DFT results

Q: What does LAK give for rhombohedral LiMoC$_{2}$ in R$\bar{3}$m (remark: doubtful: it includes the strain energy of another functional's geometry)?
A: The formation energy per atom is 0.56 eV/atom.

Q: What does SevenNet-0 (machine-learned potential) give for cubic ScHfCo$_{4}$ in F$\bar{4}$3m?
A: The formation energy per atom is -0.38 eV/atom.

Task: estimate the DFT (PBEsol) result for triclinic Na$_{2}$ZnSnO$_{4}$ in P1.
Answer: formation energy per atom -1.69 eV/atom

Q: What does DFT (PBEsol) give for MgHgTe10 in C2/m?
A: The formation energy per atom is -0.03 eV/atom.

Task: estimate the DFT-LDA result for monoclinic TaZrTe$_{4}$ in P2/m (remark: doubtful: it includes the strain energy of another functional's geometry).
Answer: formation energy per atom -0.59 eV/atom

Task: estimate the DFT (PBE) result for tetragonal Zn$_{2}$CdSnO$_{4}$ in P4mm.
Answer: formation energy per atom -0.98 eV/atom

Q: What does TPSS give for NaLiS2 in P-6m2 (remark: doubtful: it includes the strain energy of another functional's geometry)?
A: The formation energy per atom is -0.91 eV/atom.

Task: estimate the DFT (PBEsol) result for AgGaSeS in I212121.
Answer: formation energy per atom -0.46 eV/atom